scandium zinc indium oxide (ScZnInO4) in R3m | DFT-PBEsol (remark: doubtful: it includes the strain energy of another functional's geometry) | formation energy -2.3 eV/atom